Calculated properties

| Crystal | Space group | Theory | Remark | Enthalpy of mixing ΔH_mix from the P-3m1 end members PdSe2 and PdS2 [meV/atom] |
|---|---|---|---|---|
| ordered PdSe0.75S1.25 | P3m1, No. 156 | DFT (r2SCAN) | doubtful: it includes the strain energy of another functional's geometry | 5.357 |